Task: estimate the PBEsol on rescaled r²SCAN geometries result for interstitial Br (Br_i) in hexagonal elemental ruthenium (P6_3/mmc) (HBr/H2 atmosphere at 1 bar per gas, in the absence of compound formation) (remark: not checked against measurements; the small cell strains the interstitial, raising its energy).
Answer: log10 of the bromine solubility (atoms per host atom) at 100 °C -139.9, log10 of the bromine solubility (atoms per host atom) at 400 °C -80.1 and log10 of the bromine solubility (atoms per host atom) at 800 °C -52.3

Task: estimate the RPBE on rescaled r²SCAN geometries result for Br trapped at a vacancy in cubic metallic rhodium (Fm-3m) (exposed to Br2 gas at 1 bar, equilibrium vacancy population, compound formation suppressed) (remark: not checked against measurements).
Answer: log10 of the bromine solubility (atoms per host atom) at 100 °C -45.8, log10 of the bromine solubility (atoms per host atom) at 400 °C -26.9 and log10 of the bromine solubility (atoms per host atom) at 800 °C -18.2